Calculated properties

At the r2SCAN+rVV10 level, Hf(OtBu)4 adsorbed on amorphous HfO2 with 6.7 OH per nm² (non-dissociative adsorption, θ = 0.42 nm⁻²) (remark: one small patch, and a learned potential made the glass) shows a shortest interfacial O-Hf bond, adsorbate O to substrate Hf of 2.25 Å, a shortest interfacial Hf-O bond, adsorbate Hf to substrate O of 2.16 Å, a length of the shortest O-H···O H-bond, measured from the surface H atom to the acceptor of 1.61 Å, a largest Δr(Hf–O) upon adsorption of 0.316 Å, a largest Δr(C–O) upon adsorption of 0.044 Å and a largest Δr(C–H) upon adsorption of -0.010 Å.